Formula, Case, Method, Mean distance to the nearest neighbour [Å], Height between the outermost atoms [Å], Lattice constant a [Å], Lattice constant b [Å], Mean distance from S to its 3 nearest neighbours [Å], Mean distance from Se to its 3 nearest neighbours [Å]
VReSeS3, 2D form, DFT-PBE, 2.379, 3.211, 3.164, 5.493, 2.367, 2.501